Simulation summary

rev-vdW-DF2//r2SCAN+rVV10 gives the reaction Mo(cht)(CO)3 → Mo(cht)(CO)2* + CO (Mo(cht)(CO)3 = tricarbonyl(cycloheptatriene)molybdenum) on a-TiO2 with a surface OH coverage of 4.1 per nm² (surface cell area 1.46 nm²) (remark: not checked against measurements; one patch of a glass that a learned potential made) an E(adsorbed products) − E(separated reactants) of 0.33 eV, a reaction energy from the separated reactants to the separated products of 0.51 eV and a by-product desorption energy of 0.18 eV.

HSE06-D3(BJ)//r2SCAN+rVV10 gives the reaction [C2H3O2]* + Hf(NMe2)4 → NMe2* + [C2H3O2]Hf(NMe2)3 (Hf(NMe2)4 = tetrakis(dimethylamido)hafnium) at a full inhibitor layer of acetic acid (bound by AcOH + OH* → C2H3O2* + H2O; 3.4 per nm²) on a-SiO2 with a surface OH coverage of 4.1 per nm² (surface cell area 1.45 nm²) (remark: not checked against measurements; one patch of a glass that a learned potential made; the slab has a lower form) an E(adsorbed products) − E(separated reactants) of -1.75 eV and a reaction energy from the separated reactants to the separated products of -0.72 eV.

r2SCAN+rVV10//rev-vdW-DF2 predicts that the surface reaction HN(CH3)2* → N(CH3)2* + H* on the Si-terminated PtSi(011) surface (axes b < a < c) (remark: not checked against measurements) has an energy of reaction with all species adsorbed separately of -0.50 eV.

r2SCAN+rVV10//rev-vdW-DF2 gives the reaction WO2F2* → WOF2* + O* on W(110) (remark: this method puts whole depositions too far uphill) an energy of reaction with all species adsorbed separately of -0.55 eV.

RPBE//rev-vdW-DF2 gives CHCHCHCC* dissociation to CCHCHCC* + H* at the (10-11) surface of ruthenium (remark: not checked against measurements) an energy of reaction with all species adsorbed separately of -0.36 eV.

r2SCAN+rVV10//rev-vdW-DF2 gives the reaction Al(acac)(CH3)* → Al(acac)* + CH3* on Rh(111) (acac: acetylacetonate) (remark: this method puts whole depositions too far uphill; the slab's lower magnetic state isn't used) an energy of reaction with all species adsorbed separately of 0.49 eV.

rev-vdW-DF2 gives CH3C(CH2)(CH3)NH2* dissociation to CH3C(CH2)2NH2* and H* on the Mo/N termination of β-Mo2N(001) (remark: not checked against measurements) an energy of reaction with all species adsorbed separately of -0.38 eV.

PBE0-D3(BJ) on r2SCAN+rVV10 geometries predicts that the reaction Si-H + NH3 → Si-NH2 + H2 of one molecule with one Si-H bond in a-SiCN:H with 21 at.% H (modeled as Si46N32C26H28) (lowest obtained in a survey of bonds of the same type) (remark: the same calculation in r2SCAN+rVV10 missed its lab check on reaction energies; the glass is a bond-switching model; this glass's gap and easiest reactions may be those of defects) has a reaction energy (relative to the gas-phase molecule and pristine glass, by-product in the gas phase, negative if exothermic) of -0.80 eV.

optB88-vdW//r2SCAN+rVV10 gives the reaction [C2H3O2]* + WF6 → F* + [C2H3O2]WF5* at a full inhibitor layer of acetic acid (bound by AcOH → C2H3O2* + ½ H2; 5.6 per nm²), less one molecule per cell, on bare TiN(100) surface (surface cell area 1.78 nm²) (remark: not checked against measurements; other bonds change too) an E(adsorbed products) − E(separated reactants) of -0.83 eV.

rev-vdW-DF2//r2SCAN+rVV10 gives the reaction SiH2* → SiH* + H* (further dissociation; following SiH4 → SiH3* + H* and then SiH3* → SiH2* + H*; the grafted Si is bonded to four Mo of the surface) on uncovered Mo(110) surface (1.12 nm² supercell) (remark: not checked against measurements) an energy change of the reaction of -0.17 eV and a best-site reaction energy to the product, among the sites sampled of -0.39 eV.

optB88-vdW//r2SCAN+rVV10 predicts that the reaction O-H* + Ru(EtCp)2 → O-Ru(EtCp)* + EtCpH (Ru(EtCp)2 = bis(ethylcyclopentadienyl)ruthenium) on hydroxylated monoclinic ZrO2(-111) facet bearing 4.5 bridging OH groups per square nanometer (surface cell area 1.33 nm²) (remark: not checked against measurements) has an E(adsorbed products) − E(separated reactants) of -0.01 eV, a reaction energy from the separated reactants to the separated products of 1.67 eV, a net reaction energy with reactants and products at infinite separation and the surface annealed of 1.08 eV and a by-product desorption energy of 1.68 eV.

optB88-vdW//rev-vdW-DF2 predicts that the reaction CH3N(C)CH2CNCH2* → CH3N(C)CH2CNCH* + H* on Ni(111) (remark: not checked against measurements) has an energy of reaction with all species adsorbed separately of 0.00 eV.

RPBE//r2SCAN+rVV10 predicts that the reaction Cl* + H* → HCl(g) (recombinative desorption) at two neighbouring atoms of a step's edge (Ge-Cl and Ge-H) on otherwise H-covered Si(001)-2×1 with unrebonded SB steps (4.73 nm² cell) (remark: not checked against measurements; a state with two lone dangling bonds may have a lower, spin-polarized form; its electronic state is in doubt) has a reaction energy to the separated products of 1.79 eV and a product desorption energy of -0.06 eV.

RPBE//rev-vdW-DF2 gives CH3CH2I* dissociation to C2H5* + I* at the (111) surface of iridium (remark: not checked against measurements) an energy of reaction with all species adsorbed separately of -1.07 eV.

HSE06-D3(BJ)//r2SCAN+rVV10 with a CCSD(T) cluster correction gives the reaction NH2* → NH* + H* (decomposition of an adsorbed fragment; the group's H moves to a surface C atom that is two bonds from its site) at two neighbouring top atoms (C-NH2 and bare C) on otherwise H-covered (000-1) surface of 4H-SiC (0.98 nm² supercell) (remark: not checked against measurements) an energy change of the reaction of -0.34 eV.

r2SCAN+rVV10//rev-vdW-DF2 predicts that the elementary step AlClI2* + * → AlClI* + I* on Al3Ta(110) with Al termination (remark: this method puts whole depositions too far uphill) has an energy of reaction with all species adsorbed separately of 0.37 eV.

rev-vdW-DF2 predicts that decomposition of surface-bound CH2C(CH)CH to CH2CCH* and CH* on Ru/Si-terminated CsCl-type RuSi (110) (remark: not checked against measurements) has an energy of reaction with all species adsorbed separately of 0.19 eV.

RPBE//rev-vdW-DF2 predicts that the elementary step SiH2CH3* + * → SiHCH3* + H* on CoSi2(111) with Si termination (remark: not checked against measurements) has an energy of reaction with all species adsorbed separately of -0.39 eV.

rev-vdW-DF2 predicts that scission of chemisorbed SiCl into Cl and Si adatoms on Si-terminated Mo3Si(110) (remark: not checked against measurements) has an energy of reaction with all species adsorbed separately of -0.14 eV.

rev-vdW-DF2//r2SCAN+rVV10 gives the reaction O-H* + Hf(MeCp)2Me(OMe) → O-Hf(MeCp)2Me* + MeOH (Hf(MeCp)2Me(OMe) = methoxo(methyl)bis(methylcyclopentadienyl)hafnium) at a full inhibitor layer of trimethoxy(propyl)silane (bound by Si(nPr)(OMe)3 + H* → SiC5H13O2* + CH4O; 2.5 per nm²), less one molecule per cell, on a-HfO2 with a surface OH coverage of 6.7 per nm² (surface cell area 1.19 nm²) (remark: not checked against measurements; one patch of a glass that a learned potential made; the separated products may be too high) a reaction energy from the separated reactants to the separated products of 1.10 eV.

PBE0-D3(BJ) on r2SCAN+rVV10 geometries gives the reaction Si-O + HF → Si-F + H-O of one molecule with one Si-O bond in x = 1.5 composition of a-SiOₓ modeled by Si44O66 (lowest obtained in a survey of bonds of the same type) (remark: the same calculation in r2SCAN+rVV10 missed its lab check on reaction energies; the glass is a bond-switching model) a net reaction energy E_rxn (reference: molecule in vacuum and empty glass matrix, negative values favorable) of -0.54 eV.

rev-vdW-DF2 predicts that the surface reaction CH3(ads) → CH2(ads) + H(ads) on C49-TiSi2(021) with Si termination (lattice parameters a < c < b) (remark: not checked against measurements) has an energy of reaction with all species adsorbed separately of 0.42 eV.

r2SCAN+rVV10 gives the reaction Cl* + H* → HCl(g) (recombinative desorption) at neighbouring atoms of two dimers in one row (Si-Cl and Si-H) on otherwise clean Si(001)-2x1 strained in plane by −1.5% (2.29 nm² supercell) (remark: not checked against measurements; a state with two lone dangling bonds may have a lower, spin-polarized form) a reaction energy to the separated products of 2.72 eV.

optB88-vdW//rev-vdW-DF2 predicts that the reaction SiHN(CH3)2* → SiN(CH3)2* + H* on Co/Si-terminated CoSi(100) (remark: not checked against measurements) has an energy of reaction with all species adsorbed separately of 0.37 eV.

rev-vdW-DF2 gives the reaction Al(C2H5)(EtCp)* → Al(C2H5)* + (EtCp)* on Al-terminated RuAl(100) (remark: this method puts whole depositions too far uphill) an energy of reaction with all species adsorbed separately of 0.29 eV.

rev-vdW-DF2 predicts that the reaction SiH2(CH3)2* → SiH2CH3* + CH3* on Cu(111) (remark: not checked against measurements) has an energy of reaction with all species adsorbed separately of 0.49 eV.

rev-vdW-DF2 predicts that the reaction CH3OH* → CH2OH* + H* on Si-terminated Mo5Si3(110) (remark: not checked against measurements) has an energy of reaction with all species adsorbed separately of -0.20 eV.

rev-vdW-DF2//r2SCAN+rVV10 predicts that the reaction N-H* + HfCp(NMe2)3 → N-Hf(C5H5)(NMe2)2* + HNMe2 (HfCp(NMe2)3 = (cyclopentadienyl)tris(dimethylamido)hafnium) at a full inhibitor layer of acetic acid (bound by AcOH + NH2* → C2H3O2* + NH3; 4.3 per nm²) on a-Si3N4 with 4.3 NH2/nm² and 4.3 NH/nm² (surface cell area 1.16 nm²) (remark: not checked against measurements; a spectator ligand has slipped on or left its metal; its edge-sharing tetrahedra may be unusually reactive; one patch of a glass that a learned potential made; the slab has a lower form) has an E(adsorbed products) − E(separated reactants) of 1.56 eV.

optB88-vdW//rev-vdW-DF2 gives the reaction MoF6* + Si* → MoF5* + SiF* on Si-terminated hexagonal MoSi2(10-11) (remark: this method puts whole depositions too far uphill; the surface itself rearranges) an energy of reaction with all species adsorbed separately of -0.87 eV.

r2SCAN+rVV10 predicts that the reaction Al-O + H2O → Al-OH + H-O of one molecule with one Al-O bond in Al2O3 (amorphous) (single site chosen for a low-energy TS and product: bond length 1.83 Å, Al under attack bound to 5 O, departing O bound to 3 Al with angles of 118° and 148° to that bond) (remark: this method missed its lab check on reaction energies; a learned potential made the glass; other bonds change too; the search is unsure in glasses with a metal; includes a lasting rearrangement of the glass) has a net reaction energy E_rxn (reference: molecule in vacuum and empty glass matrix, negative values favorable) of -1.00 eV.

rev-vdW-DF2 predicts that the reaction Sc(Me-amd)3* + H* → Sc(Me-amd)2* + HMe-amd* on Al/Sc-terminated Al3Sc(111) (HMe-amd: N,N'-dimethylacetamidine, Me-amd: N,N'-dimethylacetamidinate) (remark: this method puts whole depositions too far uphill) has an energy of reaction with all species adsorbed separately of 0.20 eV.

optB88-vdW//rev-vdW-DF2 gives the TaN(10-11) surface reaction CH3Cl* → CH3* + Cl* (ε phase, N-terminated slab) (remark: not checked against measurements) an energy of reaction with all species adsorbed separately of -2.58 eV.